Computed values

r2SCAN+rVV10 gives an interstitial potassium atom (Kᵢ) in ordered Mg₀.₇₅Cd₀.₂₅Te [No. 215] (alloy with ordered site occupancies) (remark: the guest may have taken a host atom's site; this charge state isn't settled) a distance between K and its nearest neighbor Te in the -1 charge state of 3.15 Å.